Formula	Space group	Functional	Result
Ba2Ga3Al4Si (barium gallium aluminum silicide)	P-4m2	r2SCAN	states at the Fermi level per eV per atom of its element (Ba 5d) 0.19; states at the Fermi level per eV per atom of its element (Ga 4s) 0.030; states at the Fermi level per eV per atom of its element (Ga 4p) 0.22; states at the Fermi level per eV per atom of its element (Al 3p) 0.14; states at the Fermi level per eV per atom of its element (Si 3p) 0.23
ordered K0.5Li0.5I	Cmcm	r2SCAN+rVV10	electron mass (along a) 0.33 m_e; electron mass (along b) 0.35 m_e; electron mass (along c) 0.35 m_e
Ag2PdAlF6 (silver palladium aluminum fluoride)	P-1	r2SCAN	bulk over shear modulus 3.44; longitudinal sound speed 4.10 km/s; transverse sound speed 1.88 km/s; mean sound speed 2.11 km/s; Debye temperature 269 K; minimum lattice thermal conductivity 0.80 W/(m K)
Sc6AsSe5	C2/m	r2SCAN	permittivity at 633 nm (ε1) -1.5; permittivity at 633 nm (ε2) 2.7
Ti6NS2	C2/m	r2SCAN	states at the Fermi level per eV per atom of its element (Ti 3d) 0.84; states at the Fermi level per eV per atom of its element (N 2p) 0.039; states at the Fermi level per eV per atom of its element (S 3p) 0.063
intermetallic HfCuAl5	P4/mmm	r2SCAN	energy of formation -0.25 eV/atom
Ga2TaSbO8	Cmmm	HSE06	calculated band gap 3.50 eV
Cu2MgMnS4 (copper magnesium manganese sulfide)	I-42m	r2SCAN	resistivity times mean free path along worst axis 48.0 ×10⁻¹⁶ Ω m²; spin polarisation of current 100 %